Computed values

Formula & System & Theory & Remark & ΔE_seg for the most stable segregation site, bulk Mo substitutional reference (negative = attractive) [eV] \\
\hline
Zr at the Σ11 (332)[1-10] symmetric tilt grain boundary in bcc Mo & one solute atom per 0.93 nm² & RPBE & the same calculation in r2SCAN missed its lab check & -0.72 \\